Within DFT-r2SCAN, a (0001)-oriented surface of calcium oxide (CaO) [P6$_3$/mmc] (9.5 Å thick film) is found to have a calculated min. direct gap of 3.609 eV. In experiments on bulk CaO (phase not stated), the smallest direct gap is 6.88 eV (2 K, at X).

Within HISS, the (11-20) surface of Pb2STe [R3m] (6.4 Å film) is found to have a calculated min. direct gap of 1.967 eV.

An isolated sheet of Pt$_3$Se$_7$TeTi [Cm] (layer number N = 1) was studied in HSE06+D3(BJ), where its calculated min. direct gap equals 1.507 eV.

Within HLE16, Pb$_2$SSe$_3$Sn$_2$ [P4mm] is found to have a calculated min. direct gap of 0.549 eV.

ClIRb(100) surface [P$\bar{1}$] (4.6 Å thick film) was studied in DFT-HSE06, where its calculated min. direct gap equals 3.041 eV.

ordered Mg$_{0.5}$Zn$_{0.5}$Te(100) surface [Pna2$_1$] (11.4 Å thick film) was studied in DFT-HSE06, where its calculated min. direct gap equals 2.945 eV.

A (11$\bar{2}$0)-cut slab of AsCuMg (ca. 8 Å thick, in the ordered crystal's own setting, outermost Mg sites occupied by Zn) was studied in HSEsol+SOC, where its calculated min. direct gap equals 0.488 eV.

Within HISS, CdO$_3$Zn$_2$(010) surface [Cc] (5.0 Å thick film) is found to have a calculated min. direct gap of 3.125 eV.